{"compound": "Zn₂HgSeTe₂", "space_group": "P3m1", "system": "gallium replacing zinc (Ga_{Zn}) (next to 3 Se and 1 Te), 1 in 8", "method": "PBE0", "remark": "doubtful", "cell spin magnetic moment [μ_B]": 0.500, "maximum local spin moment [μ_B]": 0.141}
{"compound": "MgCdZn₂O₄", "space_group": "R3m", "system": "phosphorus replacing oxygen (P_{O}) (next to 3 Cd and 1 Zn), 25% P", "method": "GGA-PBEsol", "a [Å]": 3.283, "c-axis length [Å]": 36.31, "average of the 4 shortest interatomic distances from the doping site [Å]": 2.507, "volumetric strain based on volume per atom [%]": 9.943}
{"compound": "CoPtSi₄", "space_group": "R3̄m", "system": "(112̄0) surface, 5.8 Å film", "method": "GGA-PBE", "surface energy γ [J m-2]": 1.37}
{"compound": "Cu₄BiSb₃S₈", "space_group": "Pm", "method": "r²SCAN", "mean atomic volume [Å³/atom]": 21.2}
{"compound": "Ta2O5", "space_group": "Cmmm", "system": "W substituting for Ta, 25% W", "method": "GGA-PBEsol", "a [Å]": 3.837, "lattice constant b [Å]": 12.95, "c-axis length [Å]": 3.851, "average of the 6 shortest interatomic distances from the doping site [Å]": 1.951, "volumetric strain based on volume per atom [%]": -1.109}
{"compound": "2H-MoTe2", "space_group": "P63/mmc", "system": "sheet, 1 layer", "method": "GGA-PBE", "electron effective mass m* [m_0]": 0.53}
{"compound": "hawleyite (cadmium monosulfide)", "method": "GGA-PBEsol", "arithmetic mean of the Voigt and Reuss shear moduli [GPa]": 17.39, "Young's modulus E in the Hill approximation [GPa]": 47.71, "C11 [GPa]": 74.46, "C12 [GPa]": 55.65, "C44 [GPa]": 26.22, "Poisson's ratio (Hill)": 0.372, "lab value": "CdS (P63mc): Poisson's ratio 0.38; CdS (hexagonal, P63mc): shear modulus 15 GPa (polycrystal, 293 K), Young's modulus 42 GPa (293 K, polycrystal average from single-crystal data)"}
{"compound": "Al₃Zn", "space_group": "Pm3̄m", "method": "LDA", "N(E) within ~0.2 eV of EF [states/eV per atom]": 0.375, "mean magnitude of the group velocity on the Fermi surface [10⁵ m/s]": 14.43}